Calculated properties

SnVSSe3 (space group Pm), 2D form, layer number N = 1 by rVV10 -> net magnetic moment 0.13 μB/atom
Co3Mo2Nb2 (space group P3m1) by r2SCAN meta-GGA (remark: doubtful) -> density of states within about 0.4 eV of the Fermi level 0.921 states/eV per atom, energy of mixing from Mo4Co3 and Nb4Co3 in the P6/mmm structure -23.15 meV/atom
Zn5Ag4Hf(110) surface (space group P4/mmm), 4.3 Å slab by HSE06 hybrid DFT (remark: doubtful) -> density of states within about 0.2 eV of the Fermi level 0.350 states/eV per atom
A15 IrTi3, Ti-site Re, 1 of 24 replaced by r2SCAN meta-GGA -> lattice constant a 4.987 Å, mean distance from the doped site to its 14 nearest neighbours 2.881 Å, change in volume per atom -0.517 %